[DFT-r2SCAN] δ-aluminum oxyhydroxide (Pmn21): high-frequency dielectric constant = 3.01, min ω_opt(Γ) = 286 cm^-1, wavenumber of the highest vibrational mode at the Brillouin zone center with TO–LO splitting = 2918 cm^-1